First-principles data

PBE gives Ti3MoRuCo in P4mm (-0.5% biaxial strain in the (001) plane) a net magnetic moment μ of 0.05 μB/atom.
PBE predicts that monoclinic NbTaV2O8 in Pm (+1% isotropic strain within the (001) plane) has a net magnetic moment μ of 0.33 μB/atom.